Computed values

1T-platinum diselenide, 2D sheet, 2-layer by LDA → valence band maximum below the vacuum level 5.16 eV
(1 0 0) Pd2GeSi surface (space group Pmn21), 7.0 Å slab by LDA (remark: doubtful: it includes the strain energy of another functional's geometry) → E_surf 1.53 J/m2
Pb (lead), (001)-oriented film, with a thickness of about 7 Å by r2SCAN → mean density of states in a window of roughly ±0.2 eV centred on EF 0.774 states/eV per atom
W3S4Se2 (space group Cm) by PBE+D3(BJ) → reciprocal of the direction-averaged inverse hole effective mass 0.689 mₑ